Computed values

Q: What does r2SCAN ΔSCF on r2SCAN+rVV10 geometries give for a surface Ni atom (bonded to 6 Al and 4 Ni, and to C of the adsorbate; level with the adsorbate-free surface's top heavy atom; one of 2 alike) beside intact adsorbed Cr(CO)6 on clean NiAl(110) slab (adsorbed at a surface density of 1.08 × 10¹⁴ per cm²) (remark: its lab check passed, but had no case like this; at best metastable, as a reacted form is lower)?
A: The Ni 2p3/2 BE (vs. EF, one-point calibration to experiment) is 853.57 eV, the Ni 2p3/2 core-level shift with respect to the substrate line is 0.69 eV, the initial-state part of BE(Ni 2p3/2) − BE(substrate Ni 2p3/2) is 0.69 eV and the final-state (screening) contribution to the Ni 2p3/2 binding energy shift from the substrate line is 0.00 eV.

Task: estimate the PBEsol ΔSCF on r2SCAN+rVV10 geometries result for a surface Ni atom (bonded to 4 Si, and to P of the adsorbate; 0.2 Å above the adsorbate-free surface's top heavy atom) beside intact adsorbed PH3 on bare, unpassivated NiSi(010) (space group No. 62, Pnma setting, b shortest) (adsorbed at a surface density of 0.89 × 10¹⁴ per cm²) (remark: its lab check passed, but had no case like this; the thin slab distorts; the surface is metastable, as it has a lower form; its calibration, in a metal, may not carry over; at best metastable, as a reacted form is lower).
Answer: Ni 2p3/2 BE (vs. EF, one-point calibration to experiment) 853.29 eV